Computed values

Task: estimate the DFT-LDA result for a sheet of SiP.
Answer: IP 6.11 eV

Task: estimate the r2SCAN+SOC result for the (110) surface of Sr2Ca2Mg (I4/mmm) (14.7 Å thick film).
Answer: specific surface energy 0.46 J m⁻²

Task: estimate the DFT (PBEsol) result for In at the Sn position in Na2SnBr4 (Cmmm) (on 1 of 4 sublattice sites).
Answer: net spin magnetic moment per cell 0.993 Bohr magnetons and highest spin magnetic moment among all atomic sites 0.356 Bohr magnetons

Q: What does DFT (r2SCAN) give for a neutral Ag vacancy (6-fold site) in Ca3Ag4Al7 (P-1) (28-atom cell)?
A: The mean outward displacement of first-shell atoms from the defect site is -0.084 Å and the largest displacement magnitude among host-lattice atoms is 0.175 Å.

Q: What does r2SCAN+rVV10 give for a neutral Pt vacancy (next to 2 Al, 2 Mo, 2 Nb and 6 Pt) in NbMo2Pt4Al4 (Cm) (33-atom cell, from the pure elements) (remark: doubtful: it includes the strain energy of another functional's geometry)?
A: The ΔE_f is 2.39 eV.

Task: estimate the DFT (r2SCAN) result for GdNi4Ge (Cmmm).
Answer: total magnetic moment per atom 1.18 μB/atom

Task: estimate the DFT (r2SCAN) result for a neutral Si vacancy (site 1 of 2) in Ba2ZnSi3 (Fmmm) (24-atom cell).
Answer: mean density of states in a window of roughly ±0.4 eV centred on E_F 0.492 states/eV per atom

Task: estimate the HISS result for the (101) surface of Y2RhAl4Ge2 (I4/mmm) (8.1 Å film).
Answer: mean density of states in a window of roughly ±0.2 eV centred on E_F 0.474 states/eV per atom

Task: estimate the MGGAC result for the (010) surface of WRu6Al5 (Cmmm) (6.3 Å thick film).
Answer: mean density of states in a window of roughly ±0.2 eV centred on E_F 0.554 states/eV per atom

Task: estimate the hybrid DFT (HSE06) result for a neutral Bi interstitial in CsRbCa2Bi2 (P4mm) (24-atom cell) (remark: doubtful).
Answer: calculated largest spacing between adjacent energy levels near the Fermi level 0.443 eV

Q: What does DFT (PBEsol) give for a film, in (110) orientation, of Ti3Co2Cu (ca. 8 Å thick, outermost cobalt exchanged for rhodium)?
A: The vacuum work function is 4.24 eV.

Task: estimate the HSE06+D3(BJ) result for Bi substituting for Pt in Zr2PtS6 (P-3m1) (1 in 4).
Answer: calculated largest spacing between adjacent energy levels near the Fermi level 0.712 eV and calculated E_LUMO − E_HOMO 0.000 eV

Q: What does DFT (PBEsol) give for a neutral Ti vacancy (4-fold site) in Ti3SiO8 (Cm) (36-atom cell)?
A: The net spin magnetic moment per cell is 4 Bohr magnetons and the highest spin magnetic moment among all atomic sites is 1.075 Bohr magnetons.

Q: What does MVS give for the (100) surface of Ta3Mo (I4/mmm) (11.5 Å thick film)?
A: The vacuum work function is 4.86 eV.

Q: What does DFT (PBEsol) give for a film, in (111) orientation, of La6CSb2 (thickness t ≈ 12 Å (ordered-cell indices), Sm substitution at the outermost La sites)?
A: The mean nearest-neighbor separation is 2.694 Å, the thickness between the outermost atoms is 8.525 Å and the separation between a replacement atom and the closest atom in the rest of the thin film is 2.404 Å.

Q: What does DFT-LDA give for Na at the Cu position in cuprite (Cu2O) (on 1 of 16 sublattice sites) (remark: doubtful: it includes the strain energy of another functional's geometry)?
A: The substitution energy E_sub is -1.33 eV.